According to TPSS, ordered PtS0.5Se1.5 in Cm, monoclinic has a DOS within ~0.2 eV of EF of 0.183 states/eV per atom.
At the PBE level, Pb3C2Ge in P3m1 (+1.5% biaxial strain in the (0001) plane) shows a DOS within ~0.2 eV of EF of 0.240 states/eV per atom, a strain energy Es of 2.959 meV atom⁻¹ and an average in-plane normal stress (+ tensile, − compressive) of 1.517 GPa.